First-principles data

According to PBE+D3(BJ), CaCl2-type CaBr2 (Pnnm) has a wavenumber of the lowest-lying optical phonon at the Brillouin zone centre (negative if imaginary) of 47.17 1/cm. At the rVV10 level, MoO3-II (P21/m) (+1.6% uniaxial strain along [010]) shows a wavenumber of the lowest-lying optical phonon at the Brillouin zone centre (negative if imaginary) of 94.28 1/cm. At the PET-MAD-S 1.6 (machine-learned potential) level, half-Heusler YPdBi (F-43m) shows a wavenumber of the lowest-lying optical phonon at the Brillouin zone centre (negative if imaginary) of 126.8 1/cm. At the LDA level, ZnGa (P4/mmm) shows a wavenumber of the lowest-lying optical phonon at the Brillouin zone centre (negative if imaginary) of 87.07 1/cm.